Simulation summary

Q: What does HSE06@PBE give for calcite CaCO3 in R-3c?
A: The theoretical bandgap energy is 7.2 eV.

Task: estimate the BLYP result for SiSn in Pm, monoclinic.
Answer: theoretical bandgap energy 0.0 eV

Experimentally, Si0.4Ge0.6 (alloy, amorphous) has an optical gap of 1.41 eV (film, hydrogenated alloy).
Q: What does DFT (LDA) give for Ge3Si2 in R3m, rhombohedral (-1.6% equibiaxial strain in (0001))?
A: The theoretical bandgap energy is 0.3 eV.

Q: What does DFT (PBE) give for Sn5SiGe6 in P3m1 (-3% biaxial strain in the (11-20) plane)?
A: The theoretical bandgap energy is 0.0 eV.